Relaxed structures from a DFT study of the gas-phase oxidative addition RhCp + SiHCl3 → RhH(SiCl3)Cp

They can include metastable forms and fragments. Learned potentials proposed many of the starting structures.

A free molecule (5 C, 3 Cl, 6 H, 1 Rh and 1 Si atoms, singlet), relaxed in ωB97X-D3(BJ):
16
pbc="F F F"
Rh 0.073 -0.34 0.522
C -0.344 0.751 -1.375
H -0.809 0.266 -2.232
C 1.06 0.704 -1.033
H 1.849 0.26 -1.638
C 1.258 1.535 0.137
H 2.213 1.738 0.62
C -0.007 1.952 0.577
H -0.213 2.542 1.47
C -1.004 1.463 -0.356
H -2.077 1.637 -0.284
Cl 0.566 -4.119 0.867
Si -0.473 -2.445 0.357
Cl -1.375 -1.623 2.129
Cl -1.963 -3.129 -0.866
H 1.244 -1.193 1.105

The reactants' complex (5 C, 3 Cl, 6 H, 1 Rh and 1 Si atoms, triplet), relaxed in ωB97X-D3(BJ):
16
pbc="F F F"
Rh -0.854 0.034 0.378
C -0.876 1.249 -1.642
H -1.761 1.753 -2.032
C 0.098 1.828 -0.775
H 0.094 2.85 -0.396
C 1.084 0.834 -0.506
H 1.977 0.966 0.105
C 0.722 -0.354 -1.22
H 1.291 -1.284 -1.243
C -0.487 -0.093 -1.927
H -1.015 -0.79 -2.578
Cl 0.167 -2.408 3.934
Si 0.086 -1.329 2.179
H 1.458 -1.446 1.671
Cl -1.437 -2.345 1.162
Cl -0.548 0.536 2.889
